CH3 adsorbed on the Ru(0001) surface with 1.3 preadsorbed Cp ligands per nm², A = 1.59 nm² by r²SCAN+rVV10//rev-vdW-DF2 (remark: the same calculation in rev-vdW-DF2 missed its lab check on clean surfaces; the clean surface's cell may differ in width) => weakening of adsorption relative to the clean surface (positive if weaker) 0.11 eV